With r2SCAN+rVV10, we obtain for H2 adsorbed on a full inhibitor layer of ethanethiol (bound by EtSH → C2H5S* + ½ H2; 6.1 per nm²) on Cu (111), bare (1.48 nm² periodic slab model) a shortest distance from the molecule's H to the surface's C of 3.11 Å and a net Bader charge of the adsorbed molecule of 0.00 e. With r2SCAN+rVV10, we obtain for H2 adsorbed on a full inhibitor layer of pyridine (bound by pyridine → C5H4N* + ½ H2; 4.7 per nm²) on W (110), bare (1.48 nm² periodic slab model) a shortest distance from the molecule's H to the surface's C of 2.79 Å and a net Bader charge of the adsorbed molecule of -0.01 e.